First-principles data

SiO₂/HfO₂ (amorphous, oxide dipole layer with Al/Nb = 50/50) was studied in r²SCAN (remark: a learned potential made the glass), where its threshold shift equals 0.032 V, its added thickness equals 2.68 Å and its energy per cation from its crystalline oxide equals 0.207 eV.
SiO₂/HfO₂ (amorphous, oxide dipole layer with Al/Li = 75/25) was studied in r²SCAN (remark: a learned potential made the glass), where its threshold shift equals -0.305 V, its added thickness equals 1.71 Å and its energy per cation from its crystalline oxide equals 0.086 eV.
SiO₂/HfO₂ (amorphous, oxide dipole layer with Tb/Th = 75/25) was studied in r²SCAN (remark: a learned potential made the glass), where its threshold shift equals -0.458 V, its added thickness equals 2.76 Å and its energy per cation from its crystalline oxide equals 0.099 eV.
Within r²SCAN, SiO₂/HfO₂ (amorphous, oxide dipole layer with C/Cs = 75/25) (remark: a learned potential made the glass) is found to have a threshold shift of -1.51 V, an added thickness of 3.78 Å and an energy per cation from its crystalline oxide of -0.800 eV.
Within r²SCAN, amorphous SiO₂/HfO₂ with a dipole layer of Sr oxide (remark: a learned potential made the glass) is found to have a threshold shift of -1.19 V, an added thickness of 2.49 Å and an energy per cation from its crystalline oxide of -1.09 eV.
SiO₂/HfO₂ (amorphous, oxide dipole layer with Dy/Gd = 75/25) was studied in r²SCAN (remark: a learned potential made the glass), where its threshold shift equals -0.451 V, its added thickness equals 2.54 Å and its energy per cation from its crystalline oxide equals -0.101 eV.